Computed values

r2SCAN+U predicts that Al4 Cr1 Mg1 Na6 O12 in Pc, no. 7 has a shear modulus of 38 GPa and a Young's modulus of 98 GPa.